Simulation summary

rhombohedral Rh6Al6SiGe2 (R-3) / MS0 (remark: doubtful: it includes the strain energy of another functional's geometry) / mixing energy relative to Rh2Al2Si and Rh2Al2Ge in the P-3m1 structure 0.229 meV per atom